Calculated properties

r2SCAN with HSE06 band edges predicts that K replacing Ba (K(Ba)) in orthorhombic barium indate (in the growth that favours it most) (remark: further charges may be stable) has an energy of defect formation with the Fermi level at the gap centre of 0.97 eV.
r2SCAN with HSE06 band edges gives N on S's site in CdZnS2 (P-4m2) (in the growth that favours it most) an energy of defect formation with the Fermi level at the gap centre of 2.55 eV.
r2SCAN with HSE06 band edges predicts that Si replacing Ga (Si(Ga)) in ZnGa4As4S (R3m, #160) (site 3a at 0 0 0.6, in the growth that favours it most) has an energy of defect formation with the Fermi level at the gap centre of 0.14 eV.
r2SCAN with HSE06 band edges gives Li replacing Zn (Li(Zn)) in Zn5TeSe4 (I-4m2, #119) (site 4e at 0 0 0.4, in the growth that favours it most) an energy of defect formation with the Fermi level at the gap centre of 0.04 eV.
r2SCAN+rVV10 with HSE06 band edges gives a S self-interstitial (S(i)) in zinc-blende mercury sulfide (in the growth that favours it most) (remark: further charges may be stable) an energy of defect formation with the Fermi level at the gap centre of 1.04 eV.
r2SCAN with HSE06 band edges predicts that Li on Sr's site in SrZn2(AsO4)2 (P21/c) (in the growth that favours it most) has an energy of defect formation with the Fermi level at the gap centre of 1.50 eV.
r2SCAN+rVV10 with HSE06 band edges predicts that a C-site vacancy (V(C)) in C11H16Cl3N5Pd (P-1, #2) (site 2i at 0.05 0.22 0.07, in equilibrium with the phases into which the crystal would decompose) (remark: further charges may be stable) has an energy of defect formation with the Fermi level at the gap centre of 1.68 eV.
r2SCAN with HSE06 band edges gives antisite Y on the Sc sublattice (Y(Sc)) in YSc3Se6 (P21/m, #11) (site 2e at 0.71 0.25 0.98, in the growth that favours it most) an energy of defect formation with the Fermi level at the gap centre of 0.01 eV.
r2SCAN+rVV10 with HSE06 band edges predicts that Cu on La's site in La3Cu3Bi4 (I-43d) (in the growth that favours it most) (remark: further charges may be stable) has an energy of defect formation with the Fermi level at the gap centre of 2.24 eV.
r2SCAN with HSE06 band edges gives Zr on Y's site in YAg2GaS4 (P1) (site 1a at 0.38 0.59 0.97, in the growth that favours it most) an energy of defect formation with the Fermi level at the gap centre of 0.31 eV.
r2SCAN with HSE06 band edges predicts that Br replacing S (Br(S)) in LaPS (Pnma, #62) (site 4c at 0.01 0.25 0.31, in the growth that favours it most) (remark: further charges may be stable) has an energy of defect formation with the Fermi level at the gap centre of -0.20 eV.
r2SCAN with HSE06 band edges gives Li replacing Mg (Li(Mg)) in niningerite (magnesium sulfide) (in the growth that favours it most) (remark: further charges may be stable) an energy of defect formation with the Fermi level at the gap centre of -0.40 eV.